Simulation summary

We ran r2SCAN+rVV10 on RbHg3Br7 (C2/m) and found that its mean Bader basin volume (Rb) is 29.9 Å³, its mean Bader basin volume (Hg) is 24.0 Å³ and its mean Bader basin volume (Br) is 35.3 Å³.